1. Y2CI2 [R-3m], N substituting for C, 1 in 7: r²SCAN+D3(BJ) lattice parameter a 3.842 Å, c 31.37 Å, average nearest-neighbor distance at the 6-coordinate dopant site 2.578 Å, change in cell volume per atom -0.865 %
2. CoFe12NiPt2 [I4/mmm, tetragonal]: EAM (force field) mean atomic volume 11.5 Å³ per atom
3. AuInLa [Pnma, orthorhombic]: DFT-PBEsol electronic DOS in a window of about ±0.4 eV centered on the Fermi energy 0.733 states/eV per atom, GH 24.33 GPa, Young's modulus E in the Hill approximation 66.30 GPa, νH 0.362, isotropic aggregate VP 3.340 km/s, vt (polycrystal) 1.552 km/s
4. CaMgAg5 [I-4m2], (100) surface, 10.6 Å film: DFT (r2SCAN) average distance from each atom to its closest neighbor 2.790 Å, vertical distance between the film's topmost and bottommost nuclei 9.770 Å, shortest interatomic distance 2.691 Å
5. SrWO4 [Cmc21], (110) surface, 11.2 Å film: BEEF-vdW (remark: doubtful: it includes the strain energy of another functional's geometry) surface formation energy 0.50 J/m²
6. LaVO3 [R-3c], neutral V-on-La antisite, 30-atom cell: DFT (r2SCAN) (remark: not the ground state) electronic DOS in a window of about ±0.4 eV centered on the Fermi energy 0.428 states/eV per atom, electron spin polarization in an energy window around EF 99.99 %, total spin moment ms of the cell 14 Bohr magnetons, largest local magnetic moment (spin contribution) 2.148 Bohr magnetons
7. ordered Ca4As2.5P0.5 [I-4, tetragonal], germanium dopant on an arsenic site (site 1 of 2), 1 in 10: DFT-PBEsol electronic DOS in a window of about ±0.4 eV centered on the Fermi energy 0.478 states/eV per atom
8. Al2GeSnSr3 [Imm2, orthorhombic], neutral germanium vacancy, 35-atom cell, from the pure elements: DFT-PBEsol formation energy E_f 2.51 eV
9. AuInTe3Zr [P21/m, monoclinic], (010)-oriented surface, 4.1 Å film: DFT-PBEsol ionization energy 5.41 eV
10. Se2Te [C2, monoclinic], neutral selenium vacancy, 24-atom cell, Te-rich: r²SCAN+D3(BJ) formation energy E_f 1.15 eV
11. Na2CdSiSeS3 [Cm]: r²SCAN+D3(BJ) (remark: doubtful: it includes the strain energy of another functional's geometry) ΔEf -1.08 eV per atom
12. α-cristobalite BeF2, oxygen dopant on a fluorine site, 1 in 16: GW (G0W0@r²SCAN) (remark: doubtful) calculated max. energy gap near EF 7.253 eV